Computed values

At the LDA (VWN) level, the (100) face of ordered Ga0.5Al0.5 (space group #39) (d_slab = 4.6 Å) shows a calculated band gap of 0.00 eV.
According to HSE, the (11-20) surface of RbLi2H3 (space group P-3m1) (6.7 Å film) (remark: doubtful: the cells may differ in a second way, such as a distortion that only some of them made, so their differences needn't come from the stated change) has a calculated band gap of 3.21 eV.